First-principles data

- cubic yttrium(III) oxide [#206], Co dopant on an Y site (Co_Y), global-minimum configuration found for each charge state: DD-r2SCAN (remark: the supercell may bias an open shell's anisotropy; not checked against measurements) minimum principal component of the elastic dipole tensor for q = 0 (positive = expansive) -15.3 eV, middle principal value of the elastic dipole tensor P_ij at q = 0 (positive = expands the crystal) -12.3 eV, P_1 in the 0 charge state (elastic dipole principal values ordered P_1 ≥ P_2 ≥ P_3, positive for dilatation of the crystal) -10.2 eV
- diamond cubic elemental silicon [#227], Sb-C pair (Sb_Si–C_i), global-minimum configuration found for each charge state: HSE06 minimum eigenvalue of the elastic dipole tensor P(q = +1), electron chemical potential at the VBM (positive for a defect that expands the host) 3.6 eV, middle eigenvalue of the elastic dipole tensor, charge state +1, E_F at the valence band maximum (positive for lattice expansion) 11.5 eV, most positive principal value of the elastic dipole tensor for charge state +1, Fermi level pinned at the VBM (positive for an expansive defect) 22.4 eV
- 4H-SiC [P63mc], Cl on C's site next to Sc on Si's site, in its lowest form at each charge: HSE06 (remark: not checked against measurements) minimum eigenvalue of the elastic dipole tensor P(q = +1), electron chemical potential at the VBM (positive for a defect that expands the host) 11.8 eV, middle eigenvalue of the elastic dipole tensor, charge state +1, E_F at the valence band maximum (positive for lattice expansion) 36.0 eV, most positive principal value of the elastic dipole tensor for charge state +1, Fermi level pinned at the VBM (positive for an expansive defect) 37.7 eV
- monoclinic hafnium dioxide [#14], Mg-Ta pair (Mg_Hf–Ta_Hf), global-minimum configuration found for each charge state: r²SCAN (remark: not checked against measurements) minimum eigenvalue of the elastic dipole tensor P(q = -1), electron chemical potential at the VBM (positive for a defect that expands the host) -8.4 eV, middle eigenvalue of the elastic dipole tensor, charge state -1, E_F at the valence band maximum (positive for lattice expansion) -4.6 eV, most positive principal value of the elastic dipole tensor for charge state -1, Fermi level pinned at the VBM (positive for an expansive defect) -1.2 eV
- α-aluminium oxide [#167], interstitial Fe atom (Fe_i), global-minimum configuration found for each charge state: HSE06 (remark: the supercell may bias an open shell's anisotropy; not checked against measurements) minimum eigenvalue of the elastic dipole tensor P(q = +1), electron chemical potential at the VBM (positive for a defect that expands the host) 13.4 eV, middle eigenvalue of the elastic dipole tensor, charge state +1, E_F at the valence band maximum (positive for lattice expansion) 13.4 eV, most positive principal value of the elastic dipole tensor for charge state +1, Fermi level pinned at the VBM (positive for an expansive defect) 28.3 eV
- zircon (ZrSiO4), N-P pair (N_O–P_Si), global-minimum configuration found for each charge state: DD-r2SCAN (remark: the supercell may bias an open shell's anisotropy; not checked against measurements) minimum eigenvalue of the elastic dipole tensor P(q = +1), electron chemical potential at the VBM (positive for a defect that expands the host) -2.4 eV, middle eigenvalue of the elastic dipole tensor, charge state +1, E_F at the valence band maximum (positive for lattice expansion) 0.0 eV, most positive principal value of the elastic dipole tensor for charge state +1, Fermi level pinned at the VBM (positive for an expansive defect) 3.6 eV
- α-quartz silicon(IV) oxide, Mg-Mg pair (Mg_Si–Mg_Si), global-minimum configuration found for each charge state: HSEsol (remark: depends on the cell's size; not checked against measurements) minimum principal component of the elastic dipole tensor for q = 0 (positive = expansive) -2.8 eV, middle principal value of the elastic dipole tensor P_ij at q = 0 (positive = expands the crystal) 4.1 eV, P_1 in the 0 charge state (elastic dipole principal values ordered P_1 ≥ P_2 ≥ P_3, positive for dilatation of the crystal) 11.5 eV
- baddeleyite (zirconium oxide), Ta-Y pair (Ta_Zr–Y_Zr), global-minimum configuration found for each charge state: HSE06 (remark: the supercell may bias an open shell's anisotropy; not checked against measurements) minimum eigenvalue of the elastic dipole tensor P(q = +1), electron chemical potential at the VBM (positive for a defect that expands the host) 2.8 eV, middle eigenvalue of the elastic dipole tensor, charge state +1, E_F at the valence band maximum (positive for lattice expansion) 4.5 eV, most positive principal value of the elastic dipole tensor for charge state +1, Fermi level pinned at the VBM (positive for an expansive defect) 4.9 eV
- wurtzite GaN [P63mc], Be on Ga's site next to Ca on Ga's site, in its lowest form at each charge: r²SCAN (remark: the pair may not be bound; not checked against measurements) minimum eigenvalue of the elastic dipole tensor P(q = -2), electron chemical potential at the VBM (positive for a defect that expands the host) 4.4 eV, middle eigenvalue of the elastic dipole tensor, charge state -2, E_F at the valence band maximum (positive for lattice expansion) 6.0 eV, most positive principal value of the elastic dipole tensor for charge state -2, Fermi level pinned at the VBM (positive for an expansive defect) 6.1 eV
- beta-trisilicon tetranitride, Si-Si pair (Si_N–Si_N), global-minimum configuration found for each charge state: DD-r2SCAN (remark: not checked against measurements) minimum eigenvalue of the elastic dipole tensor P(q = -2), electron chemical potential at the VBM (positive for a defect that expands the host) 9.8 eV, middle eigenvalue of the elastic dipole tensor, charge state -2, E_F at the valence band maximum (positive for lattice expansion) 44.1 eV, most positive principal value of the elastic dipole tensor for charge state -2, Fermi level pinned at the VBM (positive for an expansive defect) 59.6 eV
- rhombohedral LaAlO3 [R-3c], Mg on Al's site next to Si on Al's site, in its lowest form at each charge: HSE06 (remark: rough, as the host's stress is far from linear; the supercell may bias an open shell's anisotropy; not checked against measurements) minimum eigenvalue of the elastic dipole tensor P(q = +2), electron chemical potential at the VBM (positive for a defect that expands the host) -1.3 eV, middle eigenvalue of the elastic dipole tensor, charge state +2, E_F at the valence band maximum (positive for lattice expansion) 5.5 eV, most positive principal value of the elastic dipole tensor for charge state +2, Fermi level pinned at the VBM (positive for an expansive defect) 11.9 eV
- argutite (germanium oxide), interstitial Au atom (Au_i), in the energetically most favorable arrangement on its migration route: PBEsol (remark: not checked against measurements) minimum eigenvalue of the elastic dipole tensor P(q = +3), electron chemical potential at the VBM (positive for a defect that expands the host) 29.4 eV, middle eigenvalue of the elastic dipole tensor, charge state +3, E_F at the valence band maximum (positive for lattice expansion) 40.1 eV, most positive principal value of the elastic dipole tensor for charge state +3, Fermi level pinned at the VBM (positive for an expansive defect) 42.9 eV
- w-aluminium nitride, S-Ti pair (S_N–Ti_Al), global-minimum configuration found for each charge state: HSE06 (remark: the pair may not be bound; not checked against measurements) minimum eigenvalue of the elastic dipole tensor P(q = +2), electron chemical potential at the VBM (positive for a defect that expands the host) 16.0 eV, middle eigenvalue of the elastic dipole tensor, charge state +2, E_F at the valence band maximum (positive for lattice expansion) 16.0 eV, most positive principal value of the elastic dipole tensor for charge state +2, Fermi level pinned at the VBM (positive for an expansive defect) 24.4 eV
- Si2N2O [Cmc21], Al on Si's site next to interstitial H, in its lowest form at each charge: HSE06 (remark: not checked against measurements) minimum principal component of the elastic dipole tensor for q = 0 (positive = expansive) 1.5 eV, middle principal value of the elastic dipole tensor P_ij at q = 0 (positive = expands the crystal) 4.5 eV, P_1 in the 0 charge state (elastic dipole principal values ordered P_1 ≥ P_2 ≥ P_3, positive for dilatation of the crystal) 6.3 eV
- B4 zinc monoxide, Cr dopant on a Zn site (Cr_Zn), global-minimum configuration found for each charge state: r²SCAN (remark: not checked against measurements) minimum eigenvalue of the elastic dipole tensor P(q = +2), electron chemical potential at the VBM (positive for a defect that expands the host) 4.2 eV, middle eigenvalue of the elastic dipole tensor, charge state +2, E_F at the valence band maximum (positive for lattice expansion) 6.5 eV, most positive principal value of the elastic dipole tensor for charge state +2, Fermi level pinned at the VBM (positive for an expansive defect) 6.5 eV